Simulation summary

We ran PBE+D3(BJ) on MgS (F-43m) and found that its polycrystalline shear modulus in the Voigt-Reuss-Hill approximation is 18.55 GPa, its modulus of elasticity (Hill average) is 50.49 GPa, its elastic stiffness c11 is 73.17 GPa, its elastic stiffness c12 is 54.20 GPa and its elastic stiffness c44 is 28.99 GPa.
We ran PET-OMAD-S (machine-learned potential) on SnCSi (Cm) and found that its polycrystalline shear modulus in the Voigt-Reuss-Hill approximation is 36.16 GPa and its modulus of elasticity (Hill average) is 97.27 GPa.
We ran MACE-MPA-0+D3(BJ) (machine-learned potential) on TiSn3Se8 (P-3m1) and found that its polycrystalline shear modulus in the Voigt-Reuss-Hill approximation is 16.89 GPa, its modulus of elasticity (Hill average) is 41.09 GPa, its elastic stiffness c11 is 96.62 GPa, its elastic stiffness c12 is 29.38 GPa, its elastic stiffness c13 is 4.06 GPa and its elastic stiffness c33 is 19.55 GPa.
When ordered Sn0.5Ge0.5S0.5Te0.5 (R3m) is calculated with PET-OMat-S (machine-learned potential), the polycrystalline shear modulus in the Voigt-Reuss-Hill approximation is 17.27 GPa, the modulus of elasticity (Hill average) is 43.49 GPa, the elastic stiffness c11 is 66.86 GPa, the elastic stiffness c12 is 21.59 GPa, the elastic stiffness c13 is 21.41 GPa and the elastic stiffness c33 is 30.13 GPa.
We ran PET-OMat-S (machine-learned potential) on RhMgGe3 (I4mm) and found that its polycrystalline shear modulus in the Voigt-Reuss-Hill approximation is 14.24 GPa, its modulus of elasticity (Hill average) is 40.39 GPa, its elastic stiffness c11 is 88.75 GPa, its elastic stiffness c12 is 81.43 GPa, its elastic stiffness c13 is 62.90 GPa and its elastic stiffness c33 is 162.2 GPa.
When ordered Ga0.5Al0.5Bi (P3m1) is calculated with PET-OMat-S (machine-learned potential), the polycrystalline shear modulus in the Voigt-Reuss-Hill approximation is 19.71 GPa, the modulus of elasticity (Hill average) is 49.96 GPa, the elastic stiffness c11 is 63.49 GPa, the elastic stiffness c12 is 24.50 GPa, the elastic stiffness c13 is 17.64 GPa and the elastic stiffness c33 is 75.57 GPa.
When 1T-SnSe2 (P-3m1) is calculated with PBE+D3(BJ), the polycrystalline shear modulus in the Voigt-Reuss-Hill approximation is 19.64 GPa, the modulus of elasticity (Hill average) is 49.48 GPa, the elastic stiffness c11 is 102.8 GPa, the elastic stiffness c12 is 28.25 GPa and the elastic stiffness c13 is 17.79 GPa.
When CuAu-I ordered InGaAs2 (P-4m2) is calculated with revPBE (remark: doubtful), the polycrystalline shear modulus in the Voigt-Reuss-Hill approximation is 29.34 GPa, the modulus of elasticity (Hill average) is 73.59 GPa, the elastic stiffness c11 is 92.38 GPa, the elastic stiffness c12 is 20.74 GPa, the elastic stiffness c13 is 35.80 GPa and the elastic stiffness c33 is 79.13 GPa.
When ordered In0.5GaAl0.5O3 (R3) is calculated with MACE-MPA-0 (machine-learned potential), the polycrystalline shear modulus in the Voigt-Reuss-Hill approximation is 84.93 GPa, the modulus of elasticity (Hill average) is 220.8 GPa, the elastic stiffness c11 is 334.8 GPa, the elastic stiffness c12 is 148.6 GPa, the elastic stiffness c13 is 103.8 GPa and the elastic stiffness c33 is 284.7 GPa.
We ran MACE-MPA-0 (machine-learned potential) on SnGe2SeTe2 (P3m1) and found that its polycrystalline shear modulus in the Voigt-Reuss-Hill approximation is 13.58 GPa, its modulus of elasticity (Hill average) is 35.44 GPa, its elastic stiffness c11 is 66.74 GPa, its elastic stiffness c12 is 21.11 GPa, its elastic stiffness c13 is 22.57 GPa and its elastic stiffness c33 is 29.24 GPa.
When S (P3_221) is calculated with r2SCAN (remark: doubtful: it relaxed to a cell whose proportions differ from the given one's by over 8%), the polycrystalline shear modulus in the Voigt-Reuss-Hill approximation is 6.46 GPa, the modulus of elasticity (Hill average) is 16.40 GPa, the elastic stiffness c11 is 7.85 GPa, the elastic stiffness c12 is 2.94 GPa and the elastic stiffness c13 is 5.44 GPa. Experiment gives S (Fddd) a Young's modulus of 19.5 GPa. Experiment gives S (orthorhombic, Fddd) a shear modulus of 5.3 GPa (single crystal, 298 K, isotropic aggregate value).
When ordered In0.5Ga0.5Se (P4/mmm) is calculated with PET-OMAD-S (machine-learned potential), the polycrystalline shear modulus in the Voigt-Reuss-Hill approximation is 19.77 GPa, the modulus of elasticity (Hill average) is 53.41 GPa, the elastic stiffness c11 is 85.47 GPa, the elastic stiffness c12 is 49.09 GPa, the elastic stiffness c13 is 44.04 GPa and the elastic stiffness c33 is 92.34 GPa.
We ran SevenNet-0 (machine-learned potential) on MgGeN2 (P2_1/c) and found that its polycrystalline shear modulus in the Voigt-Reuss-Hill approximation is 60.93 GPa, its modulus of elasticity (Hill average) is 157.9 GPa, its ν_H is 0.296, its polycrystalline longitudinal sound velocity is 7.159 km/s, its transverse wave speed c_T in a polycrystalline solid is 3.854 km/s and its Debye temperature Θ_D from the average sound velocity is 549.8 K.
When AgCl (F-43m) is calculated with GFN1-xTB (tight binding), the polycrystalline shear modulus in the Voigt-Reuss-Hill approximation is 5.48 GPa, the modulus of elasticity (Hill average) is 15.74 GPa, the elastic stiffness c11 is 45.62 GPa, the elastic stiffness c12 is 39.16 GPa and the elastic stiffness c44 is 7.81 GPa. Experiment gives AgCl (Fm-3m) a Young's modulus of 19.99 GPa (single crystal). Experiment gives AgCl (rocksalt, Fm-3m) a shear modulus of 8.1 GPa.
We ran MACE-MPA-0 (machine-learned potential) on PbSi11 (P3m1) and found that its polycrystalline shear modulus in the Voigt-Reuss-Hill approximation is 36.36 GPa, its modulus of elasticity (Hill average) is 94.38 GPa, its elastic stiffness c11 is 132.3 GPa, its elastic stiffness c12 is 49.01 GPa, its elastic stiffness c13 is 47.85 GPa and its elastic stiffness c33 is 146.5 GPa.
When CrTe (Fm-3m) is calculated with PET-OMat-S (machine-learned potential), the polycrystalline shear modulus in the Voigt-Reuss-Hill approximation is 26.07 GPa, the modulus of elasticity (Hill average) is 68.27 GPa, the elastic stiffness c11 is 126.6 GPa, the elastic stiffness c12 is 26.23 GPa, the elastic stiffness c44 is 16.27 GPa and the ν_H is 0.309.